Computed values

α-Ga2O3 (under uniaxial strain of -1.5% in the [1-100] direction) was studied in PBEsol, where its lattice parameter a equals 4.957 angstrom, its c equals 13.51 angstrom, its D_calc equals 6.430 g/cm^3, its nearest-neighbor distance averaged over all atoms equals 1.922 angstrom, its shortest center-to-vertex distance in the O coordination polyhedron equals 1.920 angstrom and its d_max from O to its first coordination shell equals 2.091 angstrom. As measured, unstrained Ga2O3 (α (corundum type), R-3c) has a = 4.979, c = 13.429 Å (297 K, X-ray diffraction). As measured, unstrained Ga2O3 (α, R-3c) has a density of 6.46 g/cm³.

Within PBEsol, tetragonal Ta2ZrC3 (I4/mmm) (cell parameters taken from Hf2ZrC3) is found to have a nearest-neighbor distance averaged over all atoms of 2.277 angstrom and an average Ta-site bond length (6 nearest neighbors) of 2.306 angstrom.

Within PBE, cubic Sr2OsGeO6 (Fm-3m) is found to have a ΔH_f of -1.87 eV atom⁻¹.

Within HSE06@PBE, monoclinic InGa2Al3As6 (Cm) (under biaxial strain of -1.5% in the (001) plane, other dimensions fixed) is found to have a theoretical E_g^dir of 1.504 eV.